First-principles data

A thin film exposing the (001) face of YAs (~12 Å thick, outermost Y replaced by Sc) was studied in DFT (r2SCAN), where its E_vac − EF equals 4.47 eV.

Within PBE+D4, an atomically thin sheet of Bi3SbTe6 in #8 (1L nanosheet) (remark: doubtful) is found to have an E_vac − E_VBM of 5.31 eV.

Within DFT (LDA), the (110) face of zincblende CdSe (17.2 Å thin film) is found to have an electron affinity of 5.01 eV. Measurements on CdSe (P63mc) find an electron affinity of 4.95 eV (approximate value).

Within PET-OMat-S (machine-learned potential), CdMnTe2 in #164 is found to have a lowest optical phonon frequency at Γ (imaginary shown as negative) of 58.14 cm^-1.